r2SCAN meta-GGA gives ordered Ba0.5Ca0.5As0.5P0.5 (P3m1) a bulk modulus of 44 GPa. DFT (PBEsol) predicts that a H dopant on an O site (H_O) (next to 1 Hf and 2 Zr) in ordered Hf0.25Zr0.5Ti0.25O2 (C2/m) (1 of 24 replaced) (remark: doubtful: the cell isn't fully relaxed) has a substitution energy of 5.3 eV.